DFT results

When lanthanum gold germanide (La2AuGe) [P21/m] is calculated with r2SCAN meta-GGA (remark: metallic, and in good metals electrons carry most of the heat), the B/G ratio is 2.88, the longitudinal elastic wave velocity (vl) is 3.41 km s⁻¹, the transverse sound velocity is 1.66 km s⁻¹, the Debye velocity is 1.86 km s⁻¹, the Debye temperature (ΘD) is 183 K and the amorphous limit of the lattice thermal conductivity is 0.41 W m⁻¹ K⁻¹.